Within hybrid DFT (HSE06), thallium lead technetium bromide (Tl2PbTcBr8) (space group P2/m) is found to have a computed band gap E_g of 1.8 eV.
V2CrPtN (space group P4/mmm) was studied in DFT (r2SCAN), where its computed band gap E_g equals 0.0 eV.
Within hybrid DFT (HSE06), Pb4VO5(BO3) (space group P21/c) is found to have a computed band gap E_g of 4.0 eV.
Within DFT (r2SCAN), calcium zinc platinum oxide (Ca2ZnPtO6) (space group P21/c) is found to have a computed band gap E_g of 0.0 eV.
Within hybrid DFT (HSE06), Na2N2O3·H2O (space group Pbcm) is found to have a computed band gap E_g of 4.4 eV.
Within hybrid DFT (HSE06), LiAgCo2F8 (space group Cmmm) is found to have a computed band gap E_g of 0.9 eV.
Within hybrid DFT (HSE06), actinium neptunium oxide (Ac3NpO7) (space group Cmcm) is found to have a computed band gap E_g of 3.1 eV.
Within hybrid DFT (HSE06), lithium yttrium oxide (Li5YO4) (space group P2/m) is found to have a computed band gap E_g of 5.9 eV.
potassium mercury manganese chloride (KHg2MnCl8) (space group P-1) was studied in hybrid DFT (HSE06), where its computed band gap E_g equals 2.2 eV.
lithium thallium nickel oxide (Li3Tl2NiO6) (space group C2/m) was studied in hybrid DFT (HSE06), where its computed band gap E_g equals 2.0 eV.
Within DFT (r2SCAN), the Cu-Au-Al compound Cu6Au2Al (space group C2/m) is found to have a computed band gap E_g of 0.0 eV.
FeVSbO6 (space group P42nm) was studied in hybrid DFT (HSE06), where its computed band gap E_g equals 3.1 eV.